Calculated properties

compound  symmetry  theory  Im ε_inter at ħω = 0.5 eV  Im ε_inter at ħω = 0.75 eV  Im ε_inter at ħω = 1 eV  Im ε_inter at ħω = 1.25 eV  Im ε_inter at ħω = 1.5 eV  Im ε_inter at ħω = 2 eV
YMgPt2Zn2  P-3m1  DFT-r2SCAN  38  47  42  26  18  16
La2IrGa2  C2/m  DFT-r2SCAN  80  48  31  26  21  17